Calculated properties

formula, system, method, remark, isotropic hyperfine coupling constant of ¹⁷⁷Hf [MHz], ¹⁷⁷Hf dipolar HFC A_dip (A∥ = A_iso + 2A_dip) [MHz]
baddeleyite-type hafnia, "pair made of Zr on the Hf site and Zr on the Hf site, charge -1, spin 1/2, about C1 symmetry, nucleus: Hf with 7 O at 2.05 to 2.25 Å, 5.76 Å from the atom with the most spin", HSE06, hardly checked against measurements for such a metal; the isotropic part lacks core polarization, 13.3, -0.34
alpha-quartz silica, "pair made of Hf on the Si site and the O self-interstitial, charge +2, spin 1, about C1 symmetry, nucleus: Hf with 6 O at 1.89 to 2.62 Å, part of the defect, 3.44 Å from the atom with the most spin", PBEsol on HSE06 geometries, the isotropic part lacks core polarization, -1.31, 0.02